Computed values

formula  symmetry  system  functional  remark  result
tetragonal TiSi<sub>3</sub>O<sub>8</sub>  P-4m2  +2% [001] uniaxial strain  r2SCAN  doubtful  conduction-band effective mass 3.69 m_0
tetragonal MoWO<sub>6</sub>  P4mm  +0.75% isotropic strain within the (001) plane  PET-MAD-S 1.6 (machine-learned potential)  -  atomic volume 14 Å³/atom